DFT results

Formula, Space group, System, Method, Remark, Result
AgAuSnTiTe₄, C2, -, PET-MAD-S 1.6 (machine-learned potential), -, alloy formation enthalpy from the Fmm2 parent compounds Ag₂SnTiTe₄ and Au₂SnTiTe₄ 0.307 meV/atom
Sr₂Ca₂Mg, I4/mmm, "(110)-oriented surface, slab thickness = 14.7 Å", LDA, -, electron work function 2.9 eV
Au₂Ag₃In₂, C2/m, "(100)-oriented surface, slab thickness = 9.6 Å", WC, -, DOS within ~0.2 eV of EF 0.326 states/eV per atom
fcc Fe, Fm-3m, "Ag substituting for Fe, 1 in 27", MS-PBEl, doubtful: it includes the strain energy of another functional's geometry, substitutional energy 0.8 eV
HfRu₂Ge, Fm3̄m, -, PBEsol+DMFT, -, largest persistent d-electron local moment in the paramagnet 0.026 μ_B; largest instantaneous d-shell magnetic moment 1.434 μ_B
Ag₂CdGeS₄, I4̄2m, "substitutional Mn impurity at the Ag site (Mn_{Ag}), 1 out of 8", GGA-PBEsol, "doubtful: the moment doesn't fit the electron count, so bands are partly filled on this k-mesh", total magnetic moment per cell 4.222 μ_B; largest single-site spin moment (m_max) 3.783 μ_B
Hf₄InC₂As, P6̄m2, -, HSE, -, theoretical VBM–CBM gap 0.0 eV
ordered Rb₀.₅K₀.₅SbS₂, C2, -, HSE, -, lattice parameter a 8.978 Å; cell length b 9.748 Å; lattice parameter c 6.895 Å; volumetric mass density 3.192 g/cm^3; ⟨dNN⟩ 2.649 Å; β (conventional cell) 121.2 degrees